With DFT-r2SCAN, we obtain for tsumoite (BiTe) a quasi-static Q_LSPR (−ε1/ε2) at 250 nm of 1.38, a reflectance at 250 nm of 60 %, a visible light transmittance of a film 10 nm thick of 7 % and a reflectivity difference ΔR between polarisations at λ = 250 nm of 8 points.
Calculations on NaCdBi (Pnma) with r2SCAN+rVV10 yield a quasi-static Q_LSPR (−ε1/ε2) at 250 nm of 0.81.